When CdH2Se2O8 (P21/c) is calculated with DFT (r2SCAN), the mean Bader charge (Cd) is 1.49 e, the mean Bader charge (H) is 0.66 e, the mean Bader charge (Se) is 2.99 e and the mean Bader charge (O) is -1.10 e.
We ran DFT (r2SCAN) on MoCr2Ir5 (Fmm2) and found that its bulk modulus is 294 GPa.
When SrYSi2 (Amm2) is calculated with DFT (r2SCAN), the formation energy is -0.62 eV per atom.
When LiSnAsF6 (P3) is calculated with r2SCAN+rVV10, the field gradient Vzz (Li) is 0.082 ×10²¹ V/m², the field gradient's asymmetry (Li) is 0.00, the quadrupole coupling size (Li) is 0.079 MHz, the highest NQR line (Li) is 0.040 MHz, the field gradient Vzz (Sn) is -24.6 ×10²¹ V/m² and the field gradient's asymmetry (Sn) is 0.00.